First-principles data

We ran PBEsol on NiTi5BSi2 [Amm2] and found that its average distance from Ni to its 2 nearest neighbors is 2.112 Å.